Simulation summary

Task: estimate the r2SCAN result for the Au$_3$Cu$_4$PbO$_{12}$(1 0 0) surface (Im$\bar{3}$, no. 204).
Answer: surface energy per unit area 1.3 J m⁻²

Task: estimate the PBEsol result for the hexagonal SnPt(21$\bar{3}$0) surface.
Answer: surface energy per unit area 1.2 J m⁻²

Task: estimate the r2SCAN result for the (101) surface of Mn2Os3Si (I4/mmm).
Answer: surface energy per unit area 2.9 J m⁻²

Task: estimate the LDA result for the Ni$_2$Y(10$\bar{1}$2) surface (P6/mmm, no. 191) (no spin).
Answer: surface energy per unit area 1.8 J m⁻²

Q: What does PBEsol give for the BeNi$_2$Ta(21$\bar{3}$0) surface (P6$_3$/mmc, no. 194) (no spin)?
A: The surface energy per unit area is 2.9 J m⁻².

Task: estimate the r2SCAN result for the (100) surface of Ti3Cu4Sn4 (I-42m).
Answer: surface energy per unit area 1.4 J m⁻²

Task: estimate the r2SCAN result for the (110) surface of KTl3Cr2V2Cl10F2 (P1).
Answer: surface energy per unit area 0.1 J m⁻²

Task: estimate the r2SCAN result for the (010) surface of Ti3NbC4 (Cmmm).
Answer: surface energy per unit area 1.7 J m⁻²

Task: estimate the r2SCAN+rVV10 result for the (12-30) surface of Rb2Hf3Te7 (P63/m) (remark: perhaps lowered by a distortion).
Answer: surface energy per unit area 0.5 J m⁻²

Q: What does r2SCAN give for the SnSi$_2$O$_5$(0 1 0) surface (Pnna, no. 52) (remark: may be polar)?
A: The surface energy per unit area is 2.4 J m⁻².

Q: What does r2SCAN give for the CoMnSi$_2$(0 1 1) surface (P2$_1$, no. 4)?
A: The surface energy per unit area is 1.9 J m⁻².

Task: estimate the r2SCAN+D4 result for the (100) surface of Cu2HfI6 (P21/c).
Answer: surface energy per unit area 0.1 J m⁻²

Q: What does r2SCAN+rVV10 give for the OsRhSbTeS$_2$(0 0 1) surface (P2$_1$, no. 4)?
A: The surface energy per unit area is 1.2 J m⁻².

Task: estimate the r2SCAN result for the AlInCl$_4$(1 0 1) surface (Pnma, no. 62) (remark: perhaps lowered by a distortion).
Answer: surface energy per unit area 0.1 J m⁻²

Task: estimate the r2SCAN result for the Hf$_2$SiAs$_3$(0 0 1) surface (P$\bar{4}$m2, no. 115).
Answer: surface energy per unit area 0.9 J m⁻²

Task: estimate the r2SCAN result for the TcMo$_3$V$_4$(2 1 1) surface (Pmmm, no. 47).
Answer: surface energy per unit area 2.9 J m⁻²

Task: estimate the r2SCAN result for the Ta$_3$Si$_4$N$_9$(0001) surface (P$\bar{6}$m2, no. 187).
Answer: surface energy per unit area 0.1 J m⁻²

Q: What does r2SCAN give for the V$_3$TlS$_6$(2 0 $\bar{1}$) surface (Cm, no. 8)?
A: The surface energy per unit area is 0.3 J m⁻².

Q: What does r2SCAN give for the (11-20) surface of ErNiIn (P-62m) (no spin)?
A: The surface energy per unit area is 1.4 J m⁻².

Task: estimate the r2SCAN result for the π-DyBO$_3$(3 1 $\bar{1}$) surface.
Answer: surface energy per unit area 1.0 J m⁻²

Task: estimate the r2SCAN result for the (110) surface of Ca4Rh7As6 (Im-3m).
Answer: surface energy per unit area 1.2 J m⁻²

Q: What does r2SCAN give for the Ca$_4$Ga$_6$O$_{14}$(0 1 1) surface (Cmc2$_1$, no. 36)?
A: The surface energy per unit area is 1.1 J m⁻².

Task: estimate the r2SCAN result for the In$_3$Pt$_2$(01$\bar{1}$3) surface (P$\bar{3}$m1, no. 164).
Answer: surface energy per unit area 0.9 J m⁻²

Task: estimate the r2SCAN+rVV10 result for the In$_7$TlP$_8$(1 0 0) surface (F$\bar{4}$3m, no. 216).
Answer: surface energy per unit area 1.0 J m⁻²